First-principles data

Task: estimate the HSE result for an aluminum-on-gallium substitution in Hf2FeIr2CoGa2 (space group P-4m2, no. 115) (dopant: Al, 25%).
Answer: mean density of states in a window of roughly ±0.4 eV centred on EF 0.114 states/eV per atom, spin polarization P close to the Fermi level 90.63 %, total spin moment per cell 2.001 Bohr magnetons and highest spin magnetic moment among all atomic sites 1.589 Bohr magnetons

Q: What does HSE12 give for MgAg2Zn (space group Fm-3m, no. 225)?
A: The mean density of states in a window of roughly ±0.4 eV centred on EF is 0.217 states/eV per atom.

Task: estimate the MS-PBEl result for Au3Ag2In (space group P-6m2, no. 187).
Answer: mean density of states in a window of roughly ±0.4 eV centred on EF 0.307 states/eV per atom

Task: estimate the GGA-PBEsol result for Ni substituting for Co in MnCoGa2 (space group P4/mmm) (1 in 8).
Answer: mean density of states in a window of roughly ±0.4 eV centred on EF 0.520 states/eV per atom, spin polarization P close to the Fermi level -17.47 %, total spin moment per cell 18.27 Bohr magnetons and highest spin magnetic moment among all atomic sites 2.425 Bohr magnetons

Task: estimate the r²SCAN result for CaYO4 (space group Cm, no. 8) (remark: doubtful: the average over energy may be far from the value at the Fermi level itself, and can even change the other way).
Answer: mean density of states in a window of roughly ±0.4 eV centred on EF 0.887 states/eV per atom

Q: What does r²SCAN give for Ni5GeSi (space group P4/mmm, no. 123)?
A: The mean density of states in a window of roughly ±0.4 eV centred on EF is 0.448 states/eV per atom.

Q: What does HSE give for a neutral missing molybdenum atom (site 4 of 4) in Ta3Mo5 (space group I4mm, no. 107) (32-atom simulation cell)?
A: The mean density of states in a window of roughly ±0.4 eV centred on EF is 0.536 states/eV per atom.

Q: What does HSE give for an aluminum-on-gallium substitution (site 1 of 3) in Y2Cu3InGa4 (space group C222, no. 21) (substitution level 1/12)?
A: The mean density of states in a window of roughly ±0.4 eV centred on EF is 0.302 states/eV per atom.

Task: estimate the optPBE-vdW result for Sc4Rh2NiGa (space group R-3m, no. 166).
Answer: mean density of states in a window of roughly ±0.4 eV centred on EF 0.623 states/eV per atom

Task: estimate the optB88-vdW result for a neutral missing hafnium atom (site 2 of 4) in Hf7C3 (space group R-3m, no. 166) (30-atom simulation cell).
Answer: mean density of states in a window of roughly ±0.4 eV centred on EF 0.681 states/eV per atom

Task: estimate the v2-sregTM result for Ba2MgAg2 (space group P4/mbm, no. 127).
Answer: mean density of states in a window of roughly ±0.4 eV centred on EF 0.754 states/eV per atom

Task: estimate the HSE03 result for an aluminum-on-cobalt substitution in HfFeCo4 (space group F-43m, no. 216) (substitution level 1/16).
Answer: mean density of states in a window of roughly ±0.4 eV centred on EF 0.468 states/eV per atom, spin polarization P close to the Fermi level -26.60 %, total spin moment per cell 34.94 Bohr magnetons and highest spin magnetic moment among all atomic sites 3.316 Bohr magnetons

Task: estimate the GGA-PBEsol result for a neutral missing arsenic atom (4-fold site) in Sr3Cu2Zn2As4 (space group P-3m1, no. 164) (33-atom simulation cell).
Answer: mean density of states in a window of roughly ±0.4 eV centred on EF 0.194 states/eV per atom

Q: What does DFT-LDA give for CrB-type NiB?
A: The mean density of states in a window of roughly ±0.4 eV centred on EF is 0.303 states/eV per atom.

Q: What does GGA-PBEsol give for a zirconium-on-scandium substitution in ScNb2Al (space group P4/mmm, no. 123) (substitution level 1/8)?
A: The mean density of states in a window of roughly ±0.4 eV centred on EF is 0.872 states/eV per atom.

Q: What does HISS give for Ti2VMo5 (space group I4/mmm, no. 139)?
A: The mean density of states in a window of roughly ±0.4 eV centred on EF is 0.880 states/eV per atom.

Q: What does GGA-PBEsol give for a palladium-on-gold substitution in Hf4Pt3Au (space group Pm, no. 6) (substitution level 1/4)?
A: The mean density of states in a window of roughly ±0.4 eV centred on EF is 0.663 states/eV per atom.

Task: estimate the r2SCAN+SOC result for a lead-on-aluminum substitution in CaPt2AlGe (space group P4/nmm, no. 129) (dopant: Pb, 25%).
Answer: mean density of states in a window of roughly ±0.4 eV centred on EF 0.497 states/eV per atom

Q: What does GGA-PBEsol give for V substituting for Cr (6-fold site) in Nb3Cr3C (space group Fd-3m) (1 in 12) (remark: doubtful: the average over energy may be far from the value at the Fermi level itself, and can even change the other way)?
A: The mean density of states in a window of roughly ±0.4 eV centred on EF is 0.770 states/eV per atom.

Q: What does GGA-PBEsol give for a hafnium-on-vanadium substitution in VCoAs (space group Pnma, no. 62) (substitution level 1/8)?
A: The mean density of states in a window of roughly ±0.4 eV centred on EF is 0.862 states/eV per atom, the spin polarization P close to the Fermi level is 18.65 %, the total spin moment per cell is 5.394 Bohr magnetons and the highest spin magnetic moment among all atomic sites is 0.704 Bohr magnetons.

Q: What does vdW-DF-cx give for a titanium-on-tantalum substitution in TaIr (space group I4_1/amd, no. 141) (substitution level 1/18)?
A: The mean density of states in a window of roughly ±0.4 eV centred on EF is 0.599 states/eV per atom.

Q: What does HSE give for a lead-on-indium substitution in Y6In2O (space group Fm-3m, no. 225) (substitution level 1/8)?
A: The mean density of states in a window of roughly ±0.4 eV centred on EF is 0.794 states/eV per atom.

Task: estimate the HSE result for a nitrogen-on-oxygen substitution in Ba3MgO (space group Pm-3m, no. 221) (substitution level 1/8).
Answer: mean density of states in a window of roughly ±0.4 eV centred on EF 0.754 states/eV per atom

Q: What does GGA-PBEsol give for Y4Rh3Au (space group P4/mmm, no. 123)?
A: The mean density of states in a window of roughly ±0.4 eV centred on EF is 0.555 states/eV per atom.

Task: estimate the HISS result for Pd6CuAg3Sb2 (space group Cm, no. 8).
Answer: mean density of states in a window of roughly ±0.4 eV centred on EF 0.277 states/eV per atom

Q: What does MGGAC give for a tin-on-aluminum substitution (site 3 of 4) in ScHf3Al8 (space group P3m1, no. 156) (substitution level 1/24)?
A: The mean density of states in a window of roughly ±0.4 eV centred on EF is 0.337 states/eV per atom.

Task: estimate the rVV10 result for TiSnPt2Se8 (space group P-1, no. 2).
Answer: mean density of states in a window of roughly ±0.4 eV centred on EF 0.325 states/eV per atom

Task: estimate the r²SCAN result for Ga substituting for Mn in EuCu3Mn4O12 (space group Im-3) (1 in 8) (remark: not the ground state).
Answer: mean density of states in a window of roughly ±0.4 eV centred on EF 0.200 states/eV per atom, spin polarization P close to the Fermi level 74.09 %, total spin moment per cell 40 Bohr magnetons and highest spin magnetic moment among all atomic sites 6.219 Bohr magnetons

Q: What does r²SCAN give for Ir substituting for Ti (6-fold site) in TiO (space group P-62m) (1 in 18)?
A: The mean density of states in a window of roughly ±0.4 eV centred on EF is 0.187 states/eV per atom.

Q: What does HSE give for a bismuth-on-arsenic substitution in Sc4Sb2AsTe (space group P2/m, no. 10) (substitution level 1/4)?
A: The mean density of states in a window of roughly ±0.4 eV centred on EF is 0.269 states/eV per atom.

Q: What does r2SCAN+D3(BJ) give for Ti3Sn6S6PSe11 (space group Cm)?
A: The mean density of states in a window of roughly ±0.4 eV centred on EF is 0.382 states/eV per atom.

Q: What does r²SCAN give for a neutral missing silver atom (next to 6 Ag, 6 Ca and 2 Sr) in SrCa5Ag6 (space group P2/m, no. 10) (24-atom simulation cell)?
A: The mean density of states in a window of roughly ±0.4 eV centred on EF is 0.673 states/eV per atom.